With DFT (PBEsol), we obtain for the band of the twist of NH2 bonded to Al and Hf (mixed with the wag of NH2 bonded to Al and Hf; one mode per cell) at the reacting site before the step N-H* + N-Hf(NH2)3* → (N)2Hf(NH2)2* + NH3 (earlier: HfCl4 binds at N-H and loses Cl as HCl, then NH3 replaces the grafted group's Cl with NH2, releasing HCl (three times)) on NH2/H-terminated AlN(10-10) (one NH2 on each surface Al, one H on each surface N) (simulation cell of 0.9 nm²) (remark: another conformer than in r2SCAN+rVV10) a harmonic wavenumber of 784 cm-1.

Calculations on an N vacancy with added O near the interface of SiO2 on the polar faces of GaN (5.9 Å into the GaN from interface 2, the N face, (000-1), of GaN against SiO2) with HSE06 hybrid DFT (remark: one site in one model; shallow levels aren't counted) yield a stable charge across the gap of GaN of 1 e.

Calculations on a C atom (in C2H5Zn; bonded to 2 H, C and Zn) of the adsorbed product of the step ZnEt2 → ZnEt* + Et* on bare, unpassivated (110) InP (surface coverage 0.68 nm⁻²) with HSE06 ΔSCF on r²SCAN+rVV10 geometries (remark: its lab check passed, but had no case like this; the product may have lower forms) yield a core-level C 1s binding energy (from the vacuum level of the adsorbate-free surface, calibrated to one measured line) of 288.82 eV.

Calculations on a regular O atom (as a self-trapping site) near the interface of amorphous Al2O3 on amorphous InGa3Zn2O8 (0.1 Å into the amorphous InGa3Zn2O8 from interface 1, at a site bonded to 1 Al + 1 Ga) with HSE06 hybrid DFT (remark: one site in one model; shallow levels aren't counted) yield a stable charge across the gap of amorphous InGa3Zn2O8 of 0.00 e.

Calculations on the elementary step Ti(CH3)Cl3* → Ti(CH3)Cl2* + Cl* at the N/Ti-terminated (100) surface of TiN with rev-vdW-DF2 (remark: this method missed its lab check) yield an activation barrier from the adsorbed reactant of 1.08 eV and an energy of the transition state relative to the gas-phase reactant of -2.37 eV.

With ωB97M-V//ωB97X-D3(BJ), we obtain for the gas-phase dissociative ionization e⁻ + MgCp2(NH3) → MgCp2 + NH3⁺ + 2 e⁻ (remark: not checked against measurements) a thermochemical threshold energy at 0 K of 10.49 eV.

Calculations on a Cl atom (in Cl3Si; bonded to Si; one of 2 alike) of reacted SiCl4 (split into Cl3Si (on C and Si) and Cl (on Si)) on bare 4H-SiC(11-20) (surface coverage 0.93 nm⁻²) with HSE06 ΔSCF on r²SCAN+rVV10 geometries (remark: its lab check passed, but had no case like this; other products may be lower) yield a core-level Cl 2p3/2 binding energy (from the vacuum level of the adsorbate-free surface, calibrated to one measured line) of 205.65 eV.

With r²SCAN+rVV10, we obtain for free-standing ZnO(110) film, zinc blende (F-43m), 10 cation layers (indexing cell 4.5 × 4.5 × 4.5 Å, surface cell 2×2, H2O coverage per face: 6 per 58 Å²) (remark: not checked against measurements; sensitive to the arrangement of H; the k-mesh can miss a band edge) an ionisation energy (mean of both faces) of 5.22 eV, an electron affinity (mean of both faces) of 3.75 eV and a calculated band gap (counting any surface states) of 1.47 eV.

Calculations on the reaction AlH3(N(CH3)3)* → AlH3* + N(CH3)3* on Ru(0001) carrying 13.8 preadsorbed Al per nm² (A = 1.02 nm²) with harmonic transition-state theory on optB88-vdW//rev-vdW-DF2 (remark: the same calculation in rev-vdW-DF2 missed its lab check on clean surfaces' barriers; the surface itself rearranges; no saddle, as the path falls straight to the products; may be too fast, as any rise to the separated fragments isn't counted) yield a log10 of the reaction probability per collision from the gas (300 °C) of -0.2.

Calculations on an O atom (bonded to 2 In and 2 Ga; 2.98 Å from the defect) at an O vacancy holding two H (charge +2; as one H on metal and a hydroxyl; the missing O was bonded to 1 In and 2 Ga; nearest metals Ga at 1.8 Å, Ga at 1.9 Å, In at 2.3 Å, Ga at 3.1 Å and Ga at 3.3 Å) in amorphous InGaO_x (In/Ga = 1/5) with r2SCAN meta-GGA (remark: not checked against measurements; a learned potential made the glass; without the cell's charged background, about 0.2 eV higher per unit of positive charge; with the core hole its sign may differ) yield an initial-state O 1s binding-energy shift (relative to its element's mean in the defect-free film) of 0.57 eV and an initial-state O 1s binding-energy shift (relative to the same atom without the defect) of -0.07 eV.

Calculations on a C substitutional on O (C_O) in ordered Hf0.5Zr0.5O2 (Pc, no. 7) (O position, neighbour shell 2 Hf + 2 Zr averaging 2.19 Å, spin moment 0 μB at q = +4, 1 μB at q = +3, metastable at q = +4) with r2SCAN meta-GGA (remark: it has rearranged away from the named sites; such values missed their lab check) yield a relaxation energy (charge +4, from the geometry of charge +3) of 1.31 eV, a Huang Rhys factor (charge +4, from the geometry of charge +3) of 36, an effective phonon energy (charge +4, along the +4/+3 configuration coordinate) of 31 meV, a relaxation energy (charge +3, from the geometry of charge +4) of 1.36 eV, a Huang Rhys factor (charge +3, from the geometry of charge +4) of 34 and an effective phonon energy (charge +3, along the +4/+3 configuration coordinate) of 36 meV.

With harmonic transition-state theory on RPBE//rev-vdW-DF2, we obtain for the reaction Mo(Cp)* + H* → Mo* + CpH* on Mo(110) (remark: an adsorbate's ring lies on the surface, and has nearly left its metal; the saddle is only one stage's, and another may be higher; the barrier may be far too high, as the path may not begin at the reactant's lowest pose; DFT didn't follow the whole path) a log10 of the forward rate constant in s⁻¹ (200 °C, per site at unit coverages) of 2.8, a log10 of the forward rate constant in s⁻¹ (300 °C, per site at unit coverages) of 4.5 and a log10 of the forward rate constant in s⁻¹ (400 °C, per site at unit coverages) of 5.7.